Simulation summary

3C-SiC (space group F4̄3m), substitutional Y impurity at the Si site, charge -1; HSE06 (remark: from a small supercell, whose images affect the defect strongly); radial distance R of the 4 nearest C atoms from Y: 2.19 angstrom; stretching force constant between yttrium and each of its 4 nearest carbon atoms: 13.1 eV/Å²